First-principles data

Q: What does HISS give for a Tc atom occupying a Hf lattice site in monoclinic HfO$_2$ [P2$_1$/c] (overall spin moment 1 μB when the defect charge is -4, 0 μB when it is -5) (remark: one charge is never the lowest (negative U); such values missed their lab check)?
A: The vertical photoionization energy for electron emission from charge state -5 is 1.56 eV.

Q: What does a collision-limit estimate on CCSD(T)//PBE0-D3(BJ) give for the gas-phase reaction Si(NH2)(NMe2)3 → Si(NH2)(NMe2)2 + NMe2 (remark: not checked against measurements)?
A: The upper-limit estimate of log10(k$_∞$ / s⁻¹) at T = 200 °C is -25.0, the upper-limit estimate of log10(k$_∞$ / s⁻¹) at T = 300 °C is -17.0 and the upper-limit estimate of log10(k$_∞$ / s⁻¹) at T = 400 °C is -11.4.

Q: What does PBEsol on HSE06 geometries give for a Zr self-interstitial in monoclinic ZrO$_2$ [P2$_1$/c] (charge -1, spin 1/2, about C1 symmetry, nucleus: Zr with 7 O at 2.14 to 2.31 Å and 1 Zr at 2.67 Å, with the most spin) (remark: hardly checked against measurements for such a metal; much of the isotropic part may be the PAW potential's error; the isotropic part is numerically unsure by about 3 MHz; the orbital term is left out, and may be large; the isotropic part lacks core polarization)?
A: The ⁹¹Zr isotropic hyperfine coupling constant is -9.89 MHz.

Task: estimate the ωB97M-V//ωB97X-D3(BJ) result for the gas-phase dissociative electron attachment e⁻ + Zr(NMe2)2 → Zr(NMe2)⁻ + NMe2 (remark: not checked against measurements; a ground state's spin is unsure; spin-contaminated).
Answer: thermochemical onset at 0 K 3.33 eV